First-principles data

r2SCAN predicts that Pd7GaAs2 (I4/mmm) has a ρλ along the worst axis of 18.7 ×10⁻¹⁶ Ω m². r2SCAN predicts that VFe14Ge (Cmmm) has a ρλ along the worst axis of 15.5 ×10⁻¹⁶ Ω m² and a current spin polarisation P of 53 %. r2SCAN predicts that Ba2Ag4Ga3Ge (P-4m2) has a ρλ along the worst axis of 44.3 ×10⁻¹⁶ Ω m². r2SCAN gives ZrOsGe (P-62m) a ρλ along the worst axis of 35.6 ×10⁻¹⁶ Ω m². r2SCAN predicts that Sr2Zn5Al (Cmcm) has a ρλ along the worst axis of 29.0 ×10⁻¹⁶ Ω m². r2SCAN gives Sr3Ni2Ga9 (Immm) a ρλ along the worst axis of 33.4 ×10⁻¹⁶ Ω m². r²SCAN+rVV10 predicts that BaAgBi3 (Pmn21) has a ρλ along the worst axis of 35.8 ×10⁻¹⁶ Ω m². r2SCAN predicts that Sc6Ge2AsSe3 (C2/m) has a ρλ along the worst axis of 39.8 ×10⁻¹⁶ Ω m². r2SCAN predicts that BaCu3Zn9 (C2/m) has a ρλ along the worst axis of 14.8 ×10⁻¹⁶ Ω m². r2SCAN gives La3IrC4 (C2/m) a ρλ along the worst axis of 69.7 ×10⁻¹⁶ Ω m². r2SCAN gives VCu3Zn2 (P4/mmm) a ρλ along the worst axis of 18.7 ×10⁻¹⁶ Ω m². r2SCAN predicts that Ni6RhZn2 (C2/m) has a ρλ along the worst axis of 10.9 ×10⁻¹⁶ Ω m² and a current spin polarisation P of 62 %.